Relaxed structures from a DFT study of Hf on Ga's site next to interstitial O in Ga2O3 (C2/m); at a 6-fold site of Ga and a 3-fold site of O

They can include metastable forms, forms that only their symmetry keeps from distorting, and reference structures, such as a clean host or a free molecule. Many lattices were held, and may come from another functional. Learned potentials proposed many of the starting structures, and made any amorphous part.

A supercell with the defect (31 Ga, 1 Hf and 49 O atoms, charge +1), relaxed in r2SCAN:
81
Lattice="-7.5171 -1.5199 5.6388 -6.1283 7.5996 -0.0022 -4.7395 -7.5996 -5.6432" pbc="T T T"
O -8.807 -3.045 -5.37
Ga -6.909 -6.098 -4.617
Ga -6.922 -3.04 -4.599
O -11.166 -1.485 -4.36
O -5.001 -6.093 -4.286
Ga -10.236 -3.046 -4.228
Ga -4.054 -4.559 -3.968
Ga -10.147 -0.004 -3.961
O -7.301 -7.592 -3.442
O -7.143 -4.592 -3.45
O -7.309 -1.519 -3.449
O -9.004 -3.57 -2.658
O -9.706 -6.224 -2.255
O -10.231 -2.762 -2.234
O -3.524 -1.504 -2.193
O -9.697 0.04 -2.183
O -9.684 3.074 -2.211
Ga -6.75 -4.541 -1.653
Ga -13.014 -3.007 -1.679
Ga -6.852 -1.505 -1.671
Ga -12.995 0.034 -1.666
Ga -6.835 1.52 -1.66
O -12.066 -4.581 -1.401
O -5.815 -2.997 -1.373
O -5.834 0.003 -1.379
O -5.834 3.042 -1.364
O -12.024 -1.486 -1.315
O -11.946 1.515 -1.347
Hf -10.051 -4.573 -1.129
Ga -10.039 1.575 -1.055
Ga -10.075 -7.696 -1.031
Ga -3.909 -3.011 -1.041
Ga -3.924 0.005 -1.042
Ga -10.126 -1.343 -0.91
O -8.209 -1.539 -0.38
O -2.035 0.002 -0.356
O -8.15 4.554 -0.352
O -8.093 -4.579 -0.327
O -14.299 -3.04 -0.347
O -14.317 0.01 -0.346
O -8.165 1.522 -0.35
O -16.351 -1.544 0.346
O -4.081 1.525 0.344
O -10.224 3.058 0.339
O -10.232 -6.092 0.351
O -10.22 -3.008 0.376
O -4.087 -1.51 0.353
O -10.23 0.055 0.403
Ga -14.461 -1.528 1.043
Ga -8.353 3.04 1.044
Ga -8.341 6.096 1.037
Ga -8.315 -3.024 1.075
Ga -8.327 0.007 1.058
Ga -14.451 1.495 1.069
O -12.524 -4.541 1.344
O -6.432 -0.035 1.347
O -6.421 -3.044 1.368
O -12.556 -1.514 1.393
O -12.562 1.519 1.402
O -6.443 3.001 1.412
Ga -5.426 1.471 1.6
Ga -11.554 3.035 1.646
Ga -11.556 -3.024 1.696
Ga -5.416 -1.537 1.659
Ga -11.578 0.007 1.696
O -8.722 -4.565 2.184
O -8.697 -1.514 2.204
O -14.843 -0.01 2.21
O -8.713 1.516 2.188
O -8.683 4.575 2.186
O -11.052 -0.005 3.442
O -11.031 3.021 3.399
O -11.051 6.039 3.423
Ga -14.366 3.028 3.947
Ga -8.22 -1.546 3.98
Ga -8.289 1.47 3.958
O -7.23 -0.015 4.246
O -13.34 4.534 4.219
Ga -11.427 1.514 4.564
Ga -11.428 4.526 4.558
O -9.56 1.504 5.292

A supercell with the defect (31 Ga, 1 Hf and 49 O atoms, charge +1), relaxed in HSE06:
81
Lattice="-7.5171 -1.5199 5.6388 -6.1283 7.5996 -0.0022 -4.7395 -7.5996 -5.6432" pbc="T T T"
O -8.806 -3.046 -5.372
Ga -6.908 -6.096 -4.613
Ga -6.92 -3.043 -4.599
O -11.156 -1.492 -4.354
O -4.996 -6.094 -4.291
Ga -10.239 -3.052 -4.246
Ga -4.066 -4.559 -3.97
Ga -10.15 -0.004 -3.965
O -7.128 -4.589 -3.455
O -7.276 -7.592 -3.437
O -7.286 -1.522 -3.449
O -9.048 -3.544 -2.643
O -9.729 -6.215 -2.253
O -10.227 -2.771 -2.216
O -3.551 -1.503 -2.193
O -9.72 0.044 -2.186
O -9.709 3.077 -2.214
Ga -6.75 -4.54 -1.662
Ga -13.003 -3.004 -1.678
Ga -6.848 -1.507 -1.67
Ga -12.987 0.036 -1.661
Ga -6.829 1.518 -1.656
O -12.066 -4.579 -1.4
O -5.822 -3 -1.37
O -5.842 0.001 -1.373
O -5.839 3.041 -1.364
O -12.027 -1.482 -1.309
O -11.951 1.52 -1.346
Hf -10.053 -4.576 -1.108
Ga -10.041 1.579 -1.061
Ga -10.076 -7.699 -1.037
Ga -3.914 -3.01 -1.043
Ga -3.928 0.004 -1.04
Ga -10.127 -1.336 -0.909
O -14.301 -3.04 -0.361
O -8.21 -1.537 -0.387
O -14.321 0.013 -0.357
O -2.036 0 -0.362
O -8.169 1.522 -0.36
O -8.153 4.554 -0.362
O -8.092 -4.579 -0.337
O -10.222 3.056 0.346
O -10.23 -6.087 0.365
O -10.217 -3.011 0.393
O -16.347 -1.54 0.353
O -4.084 -1.512 0.363
O -10.227 0.047 0.412
O -4.081 1.522 0.353
Ga -14.459 -1.53 1.044
Ga -8.353 3.04 1.046
Ga -8.336 6.097 1.04
Ga -8.311 -3.023 1.081
Ga -8.322 0.007 1.061
Ga -14.444 1.491 1.073
O -12.52 -4.541 1.338
O -6.426 -0.032 1.345
O -6.416 -3.045 1.363
O -12.552 -1.515 1.39
O -12.554 1.514 1.392
O -6.438 3.002 1.399
Ga -5.429 1.474 1.602
Ga -11.561 3.032 1.638
Ga -11.564 -3.025 1.696
Ga -5.423 -1.537 1.653
Ga -11.582 0.002 1.693
O -8.693 -4.567 2.187
O -8.672 -1.515 2.208
O -14.817 -0.011 2.212
O -8.69 1.515 2.19
O -8.659 4.576 2.189
O -11.078 -0.008 3.441
O -11.056 3.019 3.391
O -11.077 6.039 3.418
Ga -14.361 3.028 3.95
Ga -8.215 -1.544 3.985
Ga -8.28 1.473 3.959
O -13.346 4.534 4.227
O -7.234 -0.014 4.252
Ga -11.428 4.523 4.548
Ga -11.428 1.513 4.557
O -9.563 1.502 5.278

A supercell with the defect (31 Ga, 1 Hf and 49 O atoms, charge +1), relaxed in PBEsol:
81
Lattice="-7.5171 -1.5199 5.6388 -6.1283 7.5996 -0.0022 -4.7395 -7.5996 -5.6432" pbc="T T T"
O -8.807 -3.044 -5.376
Ga -6.911 -6.098 -4.613
Ga -6.923 -3.038 -4.595
O -11.162 -1.485 -4.363
O -5.003 -6.09 -4.28
Ga -10.238 -3.049 -4.237
Ga -4.054 -4.557 -3.969
Ga -10.147 -0.003 -3.96
O -7.306 -7.592 -3.441
O -7.159 -4.589 -3.446
O -7.316 -1.518 -3.449
O -8.998 -3.572 -2.663
O -9.703 -6.225 -2.256
O -10.234 -2.76 -2.233
O -3.518 -1.503 -2.193
O -9.69 0.041 -2.184
O -9.677 3.076 -2.212
Ga -6.749 -4.54 -1.651
Ga -13.012 -3.009 -1.681
Ga -6.852 -1.505 -1.673
Ga -12.993 0.033 -1.667
Ga -6.833 1.52 -1.661
O -12.066 -4.581 -1.4
O -5.817 -2.996 -1.374
O -5.837 0.003 -1.38
O -5.836 3.042 -1.361
O -12.024 -1.489 -1.315
O -11.948 1.515 -1.348
Hf -10.048 -4.569 -1.135
Ga -10.038 1.577 -1.062
Ga -10.077 -7.695 -1.034
Ga -3.91 -3.01 -1.045
Ga -3.926 0.004 -1.044
Ga -10.123 -1.342 -0.909
O -8.206 -1.54 -0.377
O -2.035 0.002 -0.355
O -8.149 4.554 -0.351
O -8.091 -4.579 -0.324
O -14.298 -3.04 -0.348
O -14.317 0.011 -0.347
O -8.164 1.521 -0.349
O -16.352 -1.543 0.345
O -4.082 1.525 0.343
O -10.225 3.058 0.337
O -10.233 -6.089 0.35
O -10.221 -3.012 0.378
O -4.087 -1.51 0.353
O -10.23 0.056 0.404
Ga -14.46 -1.527 1.045
Ga -8.353 3.039 1.047
Ga -8.339 6.096 1.04
Ga -8.315 -3.026 1.081
Ga -8.324 0.006 1.063
Ga -14.451 1.495 1.072
O -12.526 -4.542 1.346
O -6.429 -0.035 1.348
O -6.419 -3.046 1.368
O -12.553 -1.515 1.393
O -12.56 1.517 1.404
O -6.444 3 1.416
Ga -5.425 1.472 1.601
Ga -11.555 3.033 1.645
Ga -11.556 -3.026 1.696
Ga -5.417 -1.538 1.659
Ga -11.578 0.004 1.698
O -8.728 -4.567 2.186
O -8.702 -1.515 2.205
O -14.848 -0.009 2.21
O -8.718 1.515 2.19
O -8.689 4.575 2.186
O -11.044 -0.006 3.442
O -11.022 3.02 3.396
O -11.045 6.04 3.422
Ga -14.366 3.029 3.947
Ga -8.22 -1.545 3.98
Ga -8.288 1.472 3.959
O -7.234 -0.015 4.248
O -13.341 4.534 4.216
Ga -11.428 1.514 4.558
Ga -11.428 4.526 4.55
O -9.56 1.504 5.296

A supercell with the defect (31 Ga, 1 Hf and 49 O atoms, charge +1), relaxed in RPBE:
81
Lattice="-7.5171 -1.5199 5.6388 -6.1283 7.5996 -0.0022 -4.7395 -7.5996 -5.6432" pbc="T T T"
O -8.815 -3.046 -5.378
Ga -6.912 -6.103 -4.61
Ga -6.93 -3.038 -4.582
O -11.175 -1.475 -4.367
O -5.002 -6.095 -4.272
Ga -10.255 -3.046 -4.251
Ga -4.05 -4.557 -3.968
Ga -10.134 -0.006 -3.953
O -7.354 -7.591 -3.438
O -7.164 -4.599 -3.436
O -7.363 -1.513 -3.442
O -8.97 -3.572 -2.669
O -9.653 -6.228 -2.264
O -10.229 -2.752 -2.258
O -3.465 -1.503 -2.199
O -9.64 0.036 -2.186
O -9.629 3.075 -2.219
Ga -13.018 -3.009 -1.68
Ga -6.859 -1.501 -1.675
Ga -13.006 0.037 -1.672
Ga -6.839 1.522 -1.665
Ga -6.743 -4.54 -1.641
O -12.064 -4.584 -1.401
O -5.806 -2.99 -1.384
O -5.828 0.006 -1.391
O -5.831 3.045 -1.367
O -12.027 -1.483 -1.319
O -11.938 1.509 -1.35
Hf -10.043 -4.568 -1.153
Ga -3.898 -3.01 -1.052
Ga -3.916 0.006 -1.054
Ga -10.026 1.574 -1.068
Ga -10.071 -7.693 -1.039
Ga -10.123 -1.344 -0.913
O -8.201 -1.543 -0.368
O -8.087 -4.579 -0.316
O -14.288 -3.041 -0.332
O -14.309 0.012 -0.332
O -2.026 0.003 -0.348
O -8.153 1.521 -0.336
O -8.136 4.552 -0.338
O -10.246 -6.091 0.333
O -16.361 -1.549 0.332
O -4.097 -1.509 0.341
O -4.088 1.53 0.332
O -10.236 3.06 0.326
O -10.232 -3.011 0.358
O -10.24 0.063 0.395
Ga -8.352 6.097 1.047
Ga -8.324 -3.027 1.083
Ga -14.466 -1.526 1.052
Ga -8.333 0.004 1.07
Ga -14.466 1.495 1.078
Ga -8.364 3.037 1.056
O -12.53 -4.538 1.36
O -6.426 -3.047 1.379
O -12.56 -1.514 1.411
O -6.436 -0.039 1.359
O -12.574 1.52 1.427
O -6.454 2.994 1.441
Ga -5.419 1.466 1.601
Ga -11.546 -3.025 1.7
Ga -5.409 -1.541 1.665
Ga -11.574 0.008 1.701
Ga -11.549 3.033 1.652
O -8.783 -4.565 2.188
O -8.752 -1.517 2.209
O -14.901 -0.009 2.217
O -8.767 1.513 2.195
O -8.732 4.574 2.193
O -10.996 -0.004 3.435
O -10.972 3.022 3.393
O -10.993 6.042 3.417
Ga -14.375 3.029 3.939
Ga -8.225 -1.548 3.975
Ga -8.297 1.47 3.957
O -7.226 -0.016 4.227
O -13.331 4.532 4.194
Ga -11.417 4.529 4.546
Ga -11.418 1.515 4.552
O -9.55 1.506 5.31
